Calculated properties

[LDA] Al2IrLa in R3m (remark: doubtful: it includes the strain energy of another functional's geometry): E_f = -0.68 eV atom⁻¹
[PBEsol] cesium manganese tribromide(10-10) surface in P6_3/mmc, slab thickness = 13.1 Å (remark: not the ground state): net magnetic moment μ = 1.00 μ_B/atom